Calculated properties

LAK run on cesium monofluorophosphate (Pnma, orthorhombic) (remark: doubtful) finished: orientationally averaged effective hole mass (harmonic average) = 6.687 mₑ
LDA run on FeB-type titanium monosilicide (Pnma, orthorhombic), neutral titanium vacancy (V_Ti), Ti-rich limit, 32-atom supercell (remark: doubtful: it includes the strain energy of another functional's geometry) finished: energy of formation = 3.62 eV
r2SCAN+D3(BJ)-ATM run on Al4Se3S (P3m1, trigonal), substitutional zinc on the aluminum site (Zn_Al) (site 4 of 4), 1/16 substitution (remark: doubtful: it includes the strain energy of another functional's geometry) finished: substitution energy = 1.20 eV
r²SCAN run on anti-CdCl2-type diyttrium carbide (11-20), film thickness 7.2 Å (remark: doubtful: it includes the strain energy of another functional's geometry) finished: surface energy = 1.36 J m⁻²